DFT results

* Bi$_{2}$Ge$_{2}$O$_{7}$ (C2/m, #12): r²SCAN electrons' distance to the next band at their edge 1.95 eV, holes' least distance to the next band, among the states near their edge 1.06 eV, hole mass in the lightest direction 0.89 mₑ, hole mass in the heaviest direction 5.29 mₑ, distance from the holes' edge to the other spin's 0.00 eV, holes' distance to the next band at their edge 1.28 eV